At the RPBE//r2SCAN+rVV10 level, the reaction Cl(g) → Cl(surface) on initially bare Si(100), with buckled dimers (p(2×2)), after adsorbing 10.2 Cl per nm² (1.18 nm² cell) (remark: r2SCAN+rVV10 missed its lab check on metals; a rebuilt layer, which a real surface needn't reach) shows a cumulative average reaction energy up to this coverage, starting from zero of -3.17 eV.
According to LAK on r2SCAN geometries, a Ga atom (bonded to 4 O; 3.00 Å from the defect) at interstitial H (charge -1; as a hydroxyl; nearest metals Zn at 2.4 Å, Ga at 2.5 Å, Zn at 2.5 Å, Zn at 2.5 Å and Ga at 3.0 Å) in amorphous Ga-Zn oxide (Ga:Zn = 1:2) (remark: such values missed their lab check; a learned potential made the glass; metals trap two of the electrons, and in HSE06 such forms are almost never as stable as charge +1; the sign means little, as η is near 1) has a ⁷¹Ga NMR quadrupolar coupling parameter C_Q of 10.2 MHz.
At the ωB97X-D3(BJ) level, gaseous ZnHMe⁺ (doublet, cation of: hydrido(methyl)zinc) shows a Hirshfeld charge on Zn of 0.69 e, a Hirshfeld net atomic charge of the lone H substituent at the central Zn of -0.01 e, a Hirshfeld partial charge on the methyl (Me) ligand of 0.32 e, a Zn Hirshfeld spin population of 0.15, a Hirshfeld spin population of the monatomic H ligand on the central Zn of 0.15 and a Hirshfeld spin population of the methyl group of 0.70.
At the LAK with a full core hole on r2SCAN geometries level, an O atom (neighbours Ga at 1.84 Å (which has 4 O), Zn at 2.00 Å (4 O), In at 2.11 Å (5 O)) in InGaZnO₄ (amorphous, quench rate = 270 K/ps) (quenched, defect-free, sample ID 1, 1 eV broadening applied, energy calibrant: measured ZnO peak) (remark: such values missed their lab check; a learned potential made the glass) shows an O K-edge absorption threshold (taken at a cross-section of 0.25 Mb) of 531.66 eV, an intensity-weighted mean energy of the O K-edge absorption (528–548 eV) of 538.57 eV, an O K-edge XANES peak energy (peak 1 of 3) of 535.0 eV, a position of the 2nd of 3 oxygen K-edge absorption peaks of 537.4 eV and an O K-edge XAS peak energy E_peak (3rd of 3) of 545.0 eV.
According to r2SCAN on r2SCAN+rVV10 geometries, the reaction Si-O + H2O → Si-OH + H-O of one molecule with one Si-O bond in a-ZrSiO₄ (at one 1.64 Å bond of the attacked SiO4 unit, selected for low transition-state energy, the leaving O bound to 1 Si and 2 Zr at 100° and 137° from the bond) (remark: barely checked against measurements; a learned potential made the glass; other bonds change too; probably about 0.2 eV too low, to judge by coupled cluster on molecules; the search is unsure in glasses with a metal; the highest of 2 saddles; the attacked bond doesn't fully break) has a saddle-point energy (isolated molecule + pristine glass taken as zero) of 0.23 eV.
According to r2SCAN-D4//ωB97M-V, the gas-phase reaction Sc(iPr-amd)3 + H2O → Sc(OH)(iPr-amd)2 + HiPr-amd (iPr-amd: N,N'-diisopropylacetamidinato) (remark: not checked against measurements; the saddle lies below the separated products; the reactants first form a complex; the barrier from the reactants' complex may be much higher) has a ΔH^‡ at 298 K for one step, referenced to isolated reactants of -27.1 kJ mol⁻¹.
According to HSE06-D3(BJ) on r2SCAN+rVV10 geometries, an antiparallel bilayer of HfS2 in AbC AcB stacking (at -4% biaxial strain, sites lettered from the bottom, anions in capitals) (remark: not checked against measurements) has an electrostatic potential offset between vacuum plateaus (top minus bottom) of 53.0 mV.
At the r2SCAN + spin-orbit coupling + Boltzmann transport with a constant mean free path level, ThSi2-type BaGe2 (space group I41/amd) (r2SCAN structure) (remark: the same calculation in r2SCAN missed its lab check) shows a normal Hall coefficient at 295 K (low field along a, negative for n-type conduction) of 0.638 ×10⁻¹⁰ m³/C, a low-field ordinary Hall coefficient RH at 295 K for B ∥ c of 6.70 ×10⁻¹⁰ m³/C and an ordinary Hall effect (OHE) coefficient averaged over orientations at 295 K (weak field, negative for electrons) of 2.66 ×10⁻¹⁰ m³/C.
According to r2SCAN, an O atom (bonded to 2 In and 2 Zn; 2.47 Å from the defect) at interstitial H (charge -1; as a hydroxyl; nearest metals In at 2.6 Å, Zn at 2.6 Å, In at 2.6 Å, Zn at 2.7 Å and In at 2.9 Å) in amorphous indium-zinc oxide (1:1 In:Zn) (remark: such values missed their lab check; a learned potential made the glass; it may ionize in a larger cell; metals trap two of the electrons, and in HSE06 such forms are almost never as stable as charge +1) has a C_Q(¹⁷O) of 2.83 MHz and an EFG asymmetry parameter η of 0.29.
According to transition-state theory on rev-vdW-DF2//r2SCAN+rVV10, the reaction Ru(dmbd)(CO)3 → Ru(dmbd)(CO)2* + CO* (Ru(dmbd)(CO)3 = tricarbonyl(2,3-dimethylbutadiene)ruthenium) at a full inhibitor layer of butanethiol (bound by BuSH → C4H9S* + ½ H2; 6.1 per nm²), less one molecule per cell, on clean copper (111) surface (at a gas pressure of 10 Pa, in a 1.48 nm² simulation cell) (remark: not checked against measurements; a higher saddle may lie on the way; from a constrained structure, not a true saddle; the inhibitors move aside, over an unknown barrier; the product can fall back, so it assumes a further step that takes 1 s; the top may be a constrained point on the way into the layer; with estimated vibrations) has a log10(net TOF / s⁻¹) at 150 °C, without competing reactions of -33.6, a log10(net TOF / s⁻¹) at 250 °C, without competing reactions of -28.3 and a log10(net TOF / s⁻¹) at 350 °C, without competing reactions of -26.3.
At the HSE06-D3(BJ)//r2SCAN+rVV10 level, the etch step (*O)3SiF + ClF3(g) → (*O)2SiF2 + *OClF2 (ClF3 breaking the Si-O back bond) on amorphous SiO₂ with a surface OH density of 4.1 nm⁻² (cleavage of the 1.63 Å bond of the Si initially coordinated by F at 1.59 Å and O at 1.60, 1.61 and 1.63 Å, cell area 1.45 nm²) (remark: r2SCAN+rVV10 missed its lab check on barriers; a lower path may exist; one patch of a glass that a learned potential made; one site of one small amorphous model; the reference surface relaxed to a lower form; the surface is metastable, as it has a lower form) shows an energy barrier from the adsorbed reactants to the transition state of 1.01 eV, a ΔETS vs. isolated reactants of 0.44 eV, a reverse activation energy of 1.64 eV and an overall activation barrier ΔE‡ (largest uphill difference between any state and a subsequent one) of 1.01 eV.
At the PBEsol ΔSCF on r2SCAN+rVV10 geometries level, a Cl atom (in Cl3Hf; bonded to Hf, and to Hf of the surface; accepting an H bond from N) of the adsorbed product of the step N-H* + HfCl4 → N-HfCl3* + HCl on aminated monoclinic HfO₂(001) slab with 3.8 NH₂ and 3.8 OH per nm², both in bridge sites (surface coverage 0.95 nm⁻²) (remark: its lab check passed, but had no case like this; the surface is metastable, as it has a lower form; the product may have lower forms) shows a BE(Cl 2p3/2) relative to E_vac of the surface prior to adsorption (single-line experimental calibration) of 203.14 eV.
At the PBEsol + Boltzmann transport with a constant mean free path level, NiSi₂P₃ (space group No. 44) (DFT-r2SCAN optimised structure, a0 < c0 < b0) (remark: the same calculation in r2SCAN missed its lab check; so anisotropic that a polycrystal's value can lie far from the mean) shows a normal Hall coefficient at 295 K (low field along a, negative for n-type conduction) of 35.6 ×10⁻¹⁰ m³/C, a low-field Hall coefficient R0 for H ∥ b at T = 295 K of 7.55 ×10⁻¹⁰ m³/C, a low-field ordinary Hall coefficient RH at 295 K for B ∥ c of 6.64 ×10⁻¹⁰ m³/C and an ordinary Hall effect (OHE) coefficient averaged over orientations at 295 K (weak field, negative for electrons) of 16.6 ×10⁻¹⁰ m³/C.
According to r2SCAN, InP (space group F-43m) (in tension along [210], other stresses relaxed) has a true axial stress σt under 1% tensile strain of 0.79 GPa, a true axial stress σt under 2.5% tensile strain of 1.95 GPa, a true axial stress σt under 5% tensile strain of 3.89 GPa, a true axial stress σt under 7.5% tensile strain of 5.72 GPa, a true axial stress σt under 10% tensile strain of 7.44 GPa and a true axial stress σt under 12.5% tensile strain of 8.94 GPa.
According to ωB97M-V without VV10//ωB97X-D3(BJ), gaseous ScH2 (name: scandium dihydride) has a magnitude of the dipole moment of 3.46 D.
At the scalar-relativistic r2SCAN level, an isolated pair of neutral Sc and Rh atoms (lowest electronic state found, the interaction energy over the bare nuclei's repulsion) (remark: not checked against measurements) shows a screening function Φ(R = 1.2 Å) of 0.00304, a screening function Φ(R = 1.3 Å) of 0.00174, a screening function Φ(R = 1.4 Å) of 0.000827, a screening function Φ(R = 1.5 Å) of 0.000208, a screening function Φ(R = 1.6 Å) of -0.000200 and a screening function Φ(R = 1.8 Å) of -0.000619.